[HSE06] beta-K2SO4-type Ba2SiO4, N substituting for O, direct coordinates 0.49 0.25 0.58, Wyckoff symbol 4c: (+2/+1) CTL above the VBM = 1.58 eV, (+2/+1) CTL below the CBM = 4.85 eV, (+1/0) CTL above the VBM = 1.91 eV, (+1/0) CTL below the CBM = 4.52 eV, (0/−1) CTL above the VBM = 2.70 eV, (0/−1) CTL below the CBM = 3.73 eV
[r2SCAN] Al1 Cu1 S1 Se1 (101) (I2_12_12_1, orthorhombic), terminated by S over Al, from the bulk band edges: conduction band minimum below the vacuum level = 3.9 eV
[r2SCAN with HSE06 band edges] Ba1 O9 Rb1 Sc1 Si3 (P2_1/c, monoclinic), Al substituting for Si, on the 4e position, fractional coordinates 0.25, 0.75, 0.82 (remark: further charges may be stable): ZPL of the conduction-band-to-defect transition (initial charge state 0) = 4.63 eV, relaxation energy for electron capture in charge state 0 = 1.76 eV, ⟨ħω⟩ (e⁻ capture, initial q = 0) = 59 meV, classical activation energy for non-radiative electron capture by a centre of charge 0 = 1.17 eV, Eem (radiative e⁻ capture, initial charge 0) = 2.87 eV, spectral width of the emission at T = 300 K (e⁻ capture, initial q = 0) = 0.84 eV
[r2SCAN with HSE06 band edges] B-Nb2O5 (C2/c), Ti on Nb's site (remark: further charges may be stable): spectral width of the emission at T = 300 K (e⁻ capture, initial q = 0) = 0.63 eV